Calculated properties

## reaction Ru(CH3)Cp(CO)2* → Ru(CH2)Cp(CO)2* + H* on Ru(0001) precovered with 1.9 (Cp) per nm², 1.59 nm² cell
r2SCAN+rVV10//rev-vdW-DF2 results
remark: the same calculation in rev-vdW-DF2 missed its lab check on clean surfaces' barriers; the clean surface's value is doubtful
energy of the transition state less that on the clean surface, both relative to the gas: 0.26 eV

## MoH2Cp2* → MoH2(Cp)* + (Cp)* on Mo(110) at an O precoverage of 11.4 nm⁻², 1.75 nm² cell
rev-vdW-DF2 results
remark: this method missed its lab check on clean surfaces' barriers; the layer has a lower arrangement that the search missed; the barrier may be far too high, as the path may not begin at the reactant's lowest pose; the saddle has no imaginary mode on a rigid slab; the layer rearranges into a higher form than its reference, and a lower one may exist; the clean surface was searched harder than the layer
energy of the transition state less that on the clean surface, both relative to the gas: 2.78 eV

## the reaction IrCl(CO)3* → IrCl(CO)2* + CO* on Si-terminated IrSi(011) (axes b < a < c) precovered with 7.6 CH3 per nm², 1.57 nm² cell
rev-vdW-DF2 results
remark: this method missed its lab check on clean surfaces' barriers; the layer rearranges into a higher form than its reference, and a lower one may exist; it binds differently on the clean surface
energy of the transition state less that on the clean surface, both relative to the gas: 3.15 eV

## reaction Rh(hfac)(CO)2* → Rh(CO)2* + hfac* on Rh(211) precovered with 4.5 Si per nm², 1.78 nm² cell, hfac: hexafluoroacetylacetonate
optB88-vdW//rev-vdW-DF2 results
remark: the same calculation in rev-vdW-DF2 missed its lab check on clean surfaces' barriers; DFT didn't follow the whole path; it binds differently on the clean surface; the clean surface's value is doubtful
energy of the transition state less that on the clean surface, both relative to the gas: 0.49 eV

## dissociation of adsorbed HCOOH into adsorbed HCOO and H on Ir(211) at an EtCp precoverage of 1.6 nm⁻², 1.82 nm² cell
optB88-vdW//rev-vdW-DF2 results
remark: the same calculation in rev-vdW-DF2 missed its lab check on clean surfaces' barriers; the clean surface's cell may differ in width
energy of the transition state less that on the clean surface, both relative to the gas: -0.12 eV

## WCl5–Cl bond-breaking step WCl6* → WCl5* + Cl* on Si-terminated t-WSi2(112) with 3.2 N(CH3)2 nm⁻² preadsorbed, 1.24 nm² cell
rev-vdW-DF2 results
remark: this method missed its lab check on clean surfaces' barriers
energy of the transition state less that on the clean surface, both relative to the gas: 0.18 eV

## the reaction TiCpCl3* + H* → TiCpCl2* + HCl* on Al-terminated Al3Ti(110) precovered with 17.1 H per nm², 1.4 nm² cell
rev-vdW-DF2 results
remark: this method missed its lab check on clean surfaces' barriers; the layer rearranges into a higher form than its reference, and a lower one may exist; the search may have missed a lower arrangement of the layer; the clean surface's value is doubtful; it binds differently on the clean surface
energy of the transition state less that on the clean surface, both relative to the gas: 1.47 eV

## Ta(CH3)3Cl2* dissociation to Ta(CH3)3Cl* + Cl* over Al-precovered, Al-terminated Al3Ta(110) (17.2 adatoms/nm²), 1.4 nm² cell
RPBE//rev-vdW-DF2 results
remark: it binds differently on the clean surface
energy of the transition state less that on the clean surface, both relative to the gas: 0.18 eV